- SrLiNaSiO4 [I-4, No. 82], -2% equibiaxial strain in (001): HSE06 calculated band gap 6.52 eV
- Tl2GeCl5Br [I4mm, No. 107]: PET-OMAD-S (machine-learned potential) ΔEf -0.92 eV per atom
- Zn2CdBe2S5 [R3m, No. 160], 12 GPa: r2SCAN calculated min. direct gap 2.807 eV
- AlGa3AsSbP2 [Pmm2, No. 25]: PBEsol (remark: doubtful) me* 0.11 m₀
- zinc-blende aluminum arsenide, +1.2% shear, axes [001] and [110]: r2SCAN E_strained − E_unstrained 0.601 meV atom⁻¹, shearing stress 0.703 GPa
- PtTiBa2O6 [Fm-3m, No. 225]: r2SCAN ΔEf -2.60 eV per atom
- Zn3HgCa2O6 [P3m1, No. 156]: PBEsol (remark: without LO-TO splitting) highest optical phonon frequency at Γ 593 1/cm
- AgZn2AlS4 [I-42m]: PET-MAD-S 1.6+D3(BJ) (machine-learned potential) incompressibility 73 GPa